{"compound": "PbSn2C3", "space_group": "P3m1", "system": "In substituting for Sn (site 2 of 2), 1 in 8", "method": "DFT (LDA)", "calculated HOMO-LUMO energy gap ΔE_HL [eV]": 0.000}
{"compound": "TiNiGe2", "space_group": "Pmn2_1", "method": "PW91", "calculated energy band gap [eV]": 0.00}
{"compound": "Ni3Al4", "space_group": "C2/m", "system": "(110)-oriented surface, thickness t = 10.8 Å", "method": "DFT (PBEsol)", "E_surf [J m-2]": 1.72}
{"compound": "HfSTe", "space_group": "P3m1", "system": "sheet, 1 layer", "method": "DFT (LDA)", "D(E) averaged from about 0.2 eV below to about 0.2 eV above E_F [states/eV per atom]": 0.249}
{"compound": "Zn3SO2", "space_group": "Cmc2_1", "system": "(110)-oriented surface, thickness t = 10.2 Å", "method": "DFT (PBEsol)", "IP [eV]": 6.42}
{"compound": "InZrCN", "space_group": "P4/mmm", "system": "(110)-oriented surface, thickness t = 7.0 Å", "method": "DFT (PBE)", "E_surf [J m-2]": 0.90}
{"compound": "HgZnTe2", "space_group": "P3m1", "method": "PET-MAD-S 1.6 (machine-learned potential)", "volume [Å³ per atom]": 31.9}
{"compound": "Zr2Au", "space_group": "I4/mmm", "system": "(100) surface, 6.6 Å film", "method": "DFT (PBE)", "average nearest-neighbour interatomic distance [angstrom]": 2.913, "film thickness (nucleus to nucleus) [angstrom]": 4.731, "shortest interatomic contact [angstrom]": 2.879}
{"compound": "HfZrGe2O8", "space_group": "C2", "system": "point defect Ga_Ge (site 1 of 2), on 1 of 4 sublattice sites", "method": "DFT (r2SCAN)", "total spin moment m_s of the cell [μ_B]": 1, "highest spin magnetic moment among all atomic sites [μ_B]": 0.112}
{"compound": "Sr2ZrTiO6", "space_group": "I4/m", "system": "(100)-oriented surface, thickness t = 11.4 Å", "method": "MACE-MPA-0 (machine-learned potential)", "E_surf [J m-2]": 0.90}
{"compound": "HfTa2C3", "space_group": "I4/mmm", "method": "MACE-MPA-0 (machine-learned potential)", "arithmetic mean of the Voigt and Reuss shear moduli [GPa]": 231.0, "Hill Young's modulus E_H [GPa]": 566.0, "elastic constant C11 [GPa]": 645.6, "elastic constant C12 [GPa]": 230.8, "elastic constant C13 [GPa]": 155.7, "elastic constant C33 [GPa]": 713.9}
{"compound": "Ni", "space_group": "Fm-3m", "system": "(111)-oriented surface, thickness t = 6.0 Å", "method": "DFT (PBE)", "D(E) averaged from about 0.2 eV below to about 0.2 eV above E_F [states/eV per atom]": 1.793, "spin polarization ratio near the Fermi energy [%]": -82.36, "highest spin magnetic moment among all atomic sites [μ_B]": 0.770}